First-principles data

- a-Si₃N₄ slab terminated by NH₂ (4.3 nm⁻²) and NH (4.3 nm⁻²), reaction N-H* + MoO2Cl2 → N-MoO2Cl* + HCl at a full inhibitor layer of butyltrihydroxysilane (bound by Si(nBu)(OH)3 + NH2* → SiC4H11O3* + NH3; 3.4 per nm²), less one molecule per cell,, at a gas pressure of 10 Pa, in a 1.16 nm² simulation cell: transition-state theory on r2SCAN+rVV10 (remark: not checked against measurements; an unconfirmed saddle; its edge-sharing tetrahedra may be unusually reactive; one patch of a glass that a learned potential made; the reference layer relaxed to a lower form; the separated products may be too high; the slab has a lower form; with estimated vibrations) log10 of the net rate per site in s⁻¹ at 250 °C, ignoring competing reactions 2.5, log10 of the net rate per site in s⁻¹ at 400 °C, ignoring competing reactions 2.4, log10 of the net rate per site in s⁻¹ at 550 °C, ignoring competing reactions 2.2
- amorphous Al₂O₃ slab terminated by 7.2 F per nm², reaction [C6H7N]* + MoO2Cl2 → [C6H7N]·MoO2Cl2 at a full inhibitor layer of aniline (bound by aniline → aniline*; 0.9 per nm²), at a gas pressure of 10 Pa, in a 1.11 nm² simulation cell: transition-state theory on rev-vdW-DF2//r2SCAN+rVV10 (remark: not checked against measurements; one patch of a glass that a learned potential made; the slab has a lower form; with estimated vibrations) log10 of the net rate per site in s⁻¹ at 250 °C, ignoring competing reactions -8.0, log10 of the net rate per site in s⁻¹ at 400 °C, ignoring competing reactions -5.4, log10 of the net rate per site in s⁻¹ at 550 °C, ignoring competing reactions -4.3
- a-HfO₂ with a surface OH coverage of 6.7 per nm², reaction O-H* + HfCp2Me2 → O-Hf(C5H5)2Me* + CH4 (HfCp2Me2 = bis(cyclopentadienyl)dimethylhafnium) at a full inhibitor layer of acetylacetone (enol) (bound by Hacac + OH* → C5H7O2* + H2O; 3.3 per nm²), at a gas pressure of 10 Pa, in a 1.19 nm² simulation cell: transition-state theory on r2SCAN+rVV10 (remark: not checked against measurements; a spectator ligand has slipped on or left its metal; a surface atom is drawn up, over an unknown barrier; an unconfirmed saddle; one patch of a glass that a learned potential made; with estimated vibrations) log10 of the net rate per site in s⁻¹ at 150 °C, ignoring competing reactions -24.1, log10 of the net rate per site in s⁻¹ at 250 °C, ignoring competing reactions -20.0, log10 of the net rate per site in s⁻¹ at 350 °C, ignoring competing reactions -17.2
- Ru (0001), bare, reaction HfCp2Cl2 → C10H9Cl2Hf* + H* (by C-H scission; HfCp2Cl2 = dichlorobis(cyclopentadienyl)hafnium) at a full inhibitor layer of (dimethylamino)trimethylsilane (bound by SiMe3(NMe2) → SiC5H14N* + ½ H2; 1.9 per nm²), at a gas pressure of 10 Pa, in a 1.57 nm² simulation cell: transition-state theory on optB88-vdW//r2SCAN+rVV10 (remark: not checked against measurements; an unconfirmed saddle; assumes that the H is carried off; the inhibitors move aside, over an unknown barrier; with estimated vibrations) log10 of the net rate per site in s⁻¹ at 150 °C, ignoring competing reactions 2.6, log10 of the net rate per site in s⁻¹ at 250 °C, ignoring competing reactions 1.8, log10 of the net rate per site in s⁻¹ at 350 °C, ignoring competing reactions 1.3
- amorphous SiO2 with 4.1 OH per nm², reaction O-H* + Ru(EtCp)2 → O-Ru(EtCp)* + EtCpH (Ru(EtCp)2 = bis(ethylcyclopentadienyl)ruthenium) at a full inhibitor layer of butyltrihydroxysilane (bound by Si(nBu)(OH)3 + H* → SiC4H11O2* + H2O; 2.8 per nm²), less one molecule per cell,, 1.45 nm² cell, gas at 10 Pa: transition-state theory on ωB97M-V//r2SCAN+rVV10 (remark: not checked against measurements; an unconfirmed saddle; one patch of a glass that a learned potential made; the separated products may be too high; the slab has a lower form; with estimated vibrations) log10 of the net rate per site in s⁻¹ at 150 °C, ignoring competing reactions -19.2, log10 of the net rate per site in s⁻¹ at 250 °C, ignoring competing reactions -16.1, log10 of the net rate per site in s⁻¹ at 350 °C, ignoring competing reactions -14.0
- bare Mo(110), reaction MoO2Cl2 → MoO2Cl2* (between the inhibitors) at a full inhibitor layer of 1-hexyne (bound by BuCCH → C6H9* + ½ H2; 5.9 per nm²), less one molecule per cell,, 1.54 nm² cell, gas at 10 Pa: transition-state theory on rev-vdW-DF2//r2SCAN+rVV10 (remark: not checked against measurements; from a constrained structure, not a true saddle; the top may be a constrained point on the way into the layer; with estimated vibrations) log10 of the net rate per site in s⁻¹ at 250 °C, ignoring competing reactions -2.8, log10 of the net rate per site in s⁻¹ at 400 °C, ignoring competing reactions -2.3, log10 of the net rate per site in s⁻¹ at 550 °C, ignoring competing reactions -1.9
- TiN(100) (clean surface), reaction [CH3O]* + Mo(NtBu)2(NMe2)2 → NMe2* + [CH3O]Mo(NtBu)2(NMe2) (Mo(NtBu)2(NMe2)2 = bis(tert-butylimido)bis(dimethylamido)molybdenum) at a full inhibitor layer of trimethoxy(propyl)silane (bound by Si(nPr)(OMe)3 → SiC5H13O2* + CH3O*; 1.7 per nm²), less one molecule per cell,, at a gas pressure of 10 Pa, in a 1.78 nm² simulation cell: transition-state theory on optB88-vdW//r2SCAN+rVV10 (remark: not checked against measurements; from a constrained structure, not a true saddle; in the adsorbed product the ligand only bridges to the surface; the constraint may raise the top; the products lie above the transition state; the separated products may be too high; with estimated vibrations) log10 of the net rate per site in s⁻¹ at 150 °C, ignoring competing reactions -5.4, log10 of the net rate per site in s⁻¹ at 250 °C, ignoring competing reactions -5.8, log10 of the net rate per site in s⁻¹ at 350 °C, ignoring competing reactions -6.0
- bare Cu(111), reaction Hf(NMe2)4 → Hf(NMe2)3* + NMe2* (Hf(NMe2)4 = tetrakis(dimethylamido)hafnium) at a full inhibitor layer of trichloro(propyl)silane (bound by Si(nPr)Cl3 → SiC3H7Cl2* + Cl*; 2.0 per nm²), 1.48 nm² cell, gas at 10 Pa: transition-state theory on r2SCAN+rVV10 (remark: not checked against measurements; the inhibitors move aside, over an unknown barrier; the product can fall back, so it assumes a further step that takes 1 s; with estimated vibrations) log10 of the net rate per site in s⁻¹ at 150 °C, ignoring competing reactions -13.0, log10 of the net rate per site in s⁻¹ at 250 °C, ignoring competing reactions -14.1, log10 of the net rate per site in s⁻¹ at 350 °C, ignoring competing reactions -14.8